{"compound": "Sc2Pt2Ga", "space_group": "Immm", "system": "(100) surface, 4.2 Å film", "method": "optB88-vdW", "workfunction [eV]": 4.15}
{"compound": "rhombohedral Pd3S2", "space_group": "#155", "system": "(10-11) slab, 4.4-Å-thick slab", "method": "DFT-r2SCAN", "workfunction [eV]": 4.90}
{"compound": "tetragonal La4Cu2O", "space_group": "#139", "system": "(100) slab, 12.3-Å-thick slab", "method": "DFT-HSE06", "workfunction [eV]": 2.45}
{"compound": "orthorhombic Sr2AgGa", "space_group": "#38", "system": "(010) slab, 4.5-Å-thick slab", "method": "HISS", "workfunction [eV]": 2.27}
{"compound": "tetragonal CaZrP", "space_group": "#129", "system": "(100) slab, 6.2-Å-thick slab", "method": "DFT-PBEsol", "workfunction [eV]": 3.47}
{"compound": "Sc2NiAl", "system": "film with its surfaces parallel to the (110) planes, around 9 angstroms thick, outermost aluminum swapped out for magnesium", "method": "DFT-PBEsol", "workfunction [eV]": 3.93}
{"compound": "tetragonal MgIn8", "space_group": "#139", "system": "(001) slab, 4.9-Å-thick slab", "method": "WC", "workfunction [eV]": 4.21}
{"compound": "Ta2CN", "space_group": "Cmc21", "system": "(110) surface, 8.2 Å film", "method": "DFT-r2SCAN", "workfunction [eV]": 2.93}
{"compound": "Pt3Ag2", "space_group": "R-3m", "system": "(10-11) surface, 7.2 Å film", "method": "DFT-r2SCAN", "workfunction [eV]": 5.04}
{"compound": "Sc2FeCo3", "system": "film with its surfaces parallel to the (10-10) planes, about 8 Å thick, orientation given in the ordered crystal's axes, with zirconium in place of the outermost scandium", "method": "DFT-PBEsol", "workfunction [eV]": 3.70}
{"compound": "rhombohedral Ru2Ir2CuAl3", "space_group": "#166", "system": "(11-20) slab, 10.5-Å-thick slab", "method": "DFT-r2SCAN", "workfunction [eV]": 4.89}
{"compound": "trigonal Nb2Ru", "space_group": "#164", "system": "(11-20) slab, 6.7-Å-thick slab", "method": "MS-PBEl", "workfunction [eV]": 4.38}
{"compound": "B19′ NiTi", "system": "(001) slab, 18.6-Å-thick slab", "method": "DFT-PBEsol", "workfunction [eV]": 3.95}
{"compound": "tetragonal Ta3W4Mo", "space_group": "#123", "system": "(110) slab, 4.5-Å-thick slab", "method": "DFT-r2SCAN", "workfunction [eV]": 4.68}
{"compound": "CuAl2-type Cr2B", "system": "(101) slab, 11.4-Å-thick slab", "method": "MVS", "workfunction [eV]": 4.27, "lab value": "Cr2B (phase not stated): work function 2.58 eV (298 K)"}
{"compound": "monoclinic ZrSnS2Te2", "space_group": "#6", "system": "free-standing 2D crystal, 5 ML", "method": "r2SCAN+D3(BJ)", "remark": "doubtful", "workfunction [eV]": 5.61}
{"compound": "orthorhombic perovskite SrNbO3", "system": "(001) slab, 11.3-Å-thick slab", "method": "r2SCAN+D3(BJ)-ATM", "workfunction [eV]": 2.80}
{"compound": "cubic BaSrMgIn", "space_group": "#216", "system": "(110) slab, 5.8-Å-thick slab", "method": "EV93", "workfunction [eV]": 2.29}
{"compound": "IrZn8", "system": "film with its surfaces parallel to the (100) planes, approx. thickness: 8 Å, orientation: {110} (parent cubic basis)", "method": "optPBE-vdW", "workfunction [eV]": 4.08}
{"compound": "tetragonal MoGeSi", "space_group": "#129", "system": "(100) slab, 8.5-Å-thick slab", "method": "HISS", "workfunction [eV]": 4.82}
{"compound": "tetragonal MgNi2Al", "space_group": "#123", "system": "(110) slab, 4.1-Å-thick slab", "method": "DFT-PBEsol", "workfunction [eV]": 4.14}
{"compound": "orthorhombic HfPTe", "space_group": "#71", "system": "(010) slab, 11.1-Å-thick slab", "method": "DFT-PBEsol", "workfunction [eV]": 4.67}
{"compound": "hexagonal Nb2BAs", "space_group": "#194", "system": "(11-20) slab, 8.4-Å-thick slab", "method": "DFT-PBEsol", "workfunction [eV]": 4.12}
{"compound": "tetragonal CaYS2", "space_group": "#123", "system": "(110) slab, 11.0-Å-thick slab", "method": "DFT (LDA)", "remark": "doubtful", "workfunction [eV]": 2.48}
{"compound": "LaPd2GeSb", "space_group": "P4/nmm", "system": "(110) surface, 8.9 Å film", "method": "DFT-HSE06", "workfunction [eV]": 4.16}
{"compound": "Y3Se2S2", "space_group": "C2/m", "system": "(001) surface, 20.4 Å film", "method": "BEEF-vdW", "workfunction [eV]": 4.04}
{"compound": "orthorhombic Cu2AlTeSe2", "space_group": "#36", "system": "(110) slab, 11.9-Å-thick slab", "method": "r2SCAN+D3(BJ)", "workfunction [eV]": 5.41}
{"compound": "monoclinic Ca2RuRhO6", "space_group": "#12", "system": "(110) slab, 5.9-Å-thick slab", "method": "DFT-PBEsol", "workfunction [eV]": 4.73}
{"compound": "rhombohedral AgSnBi", "space_group": "#166", "system": "(11-20) slab, 9.0-Å-thick slab", "method": "DFT-r2SCAN", "workfunction [eV]": 4.47}
{"compound": "cubic TiAuZn2", "space_group": "#216", "system": "(110) slab, 8.8-Å-thick slab", "method": "r2SCAN+SOC", "workfunction [eV]": 4.57}
{"compound": "La2Y3", "space_group": "R-3m", "system": "(10-11) surface, 9.3 Å film", "method": "vdW-DF2", "workfunction [eV]": 2.26}
{"compound": "tetragonal SmOBr", "space_group": "#129", "system": "(100) slab, 3.9-Å-thick slab", "method": "DFT-PBEsol", "workfunction [eV]": 5.71}